Computed values

Crystal & System & Method & Remark & ¹⁷O C_Q [MHz] \\
\hline
amorphous-phase InGaZnO$_{4}$ & O atom (bonded to 2 In, 1 Ga and 1 Zn; 3.51 Å from the defect) at interstitial H (charge -1; as a hydroxyl; nearest metals Ga at 2.6 Å, Zn at 2.6 Å, Zn at 2.8 Å, In at 2.9 Å and In at 3.1 Å) & HSE06 on r²SCAN geometries & such values missed their lab check; a learned potential made the glass; metals trap two of the electrons, and in HSE06 such forms are almost never as stable as charge +1 & -1.81 \\